DFT results

one adsorbed Co atom on a (0001)-oriented Ru substrate compressed by 3% along both in-plane directions by transition-state theory on r2SCAN+rVV10 (remark: not checked against measurements; only a scale, as the barrier is under 3 kT) → hopping rate per path in the easiest direction at 400 °C 1.8e+11 s⁻¹
a single Ru adatom on Ta(110) by transition-state theory on RPBE with r2SCAN+rVV10's prefactor (remark: the same calculation in r2SCAN+rVV10 missed its lab check on barriers) → hopping rate per path in the easiest direction at 25 °C 18 s⁻¹, hopping rate per path in the easiest direction at 100 °C 2900 s⁻¹, hopping rate per path in the easiest direction at 250 °C 930000 s⁻¹, hopping rate per path in the easiest direction at 400 °C 2.3e+07 s⁻¹
Ag_1 on Pd(111) by transition-state theory on PBEsol (remark: the same calculation in r2SCAN+rVV10 missed its lab check on barriers) → hopping rate per path in the easiest direction at 25 °C 3.9e+10 s⁻¹
Mg_1 on Cu(100) by transition-state theory on PBEsol with r2SCAN+rVV10's prefactor (remark: the same calculation in r2SCAN+rVV10 missed its lab check on barriers) → hopping rate per path in the easiest direction at 25 °C 7.2e+07 s⁻¹, hopping rate per path in the easiest direction at 100 °C 6.5e+08 s⁻¹, hopping rate per path in the easiest direction at 250 °C 7.9e+09 s⁻¹, hopping rate per path in the easiest direction at 400 °C 3.2e+10 s⁻¹